We ran r²SCAN on an In-for-Au substitution (In$_{Au}$) (12-fold site) in MgAu$_{5}$Al [P4/mmm] (1 in 20) and found that its substitution energy E$_{sub}$ is 0.20 eV.
We ran r²SCAN on a F-for-O substitution (F$_{O}$) (site 2 of 2) in trirutile Ta$_{2}$VO$_{6}$ (1 in 24) (remark: not the ground state) and found that its substitution energy E$_{sub}$ is 0.75 eV.
When a Ge-for-As substitution (Ge$_{As}$) (next to 4 Ga) in Ga$_{5}$Al$_{3}$N$_{6}$As$_{2}$ [P3m1] (1 in 6) is calculated with PET-OMat-S (machine-learned potential), the substitution energy E$_{sub}$ is -0.12 eV.
We ran HSE06+D3(BJ) on a Pb-for-Sb substitution (Pb$_{Sb}$) (3-fold site) in YSb$_{4}$Te$_{7}$ [P$\bar{3}$m1] (1 in 12) and found that its substitution energy E$_{sub}$ is -1.49 eV.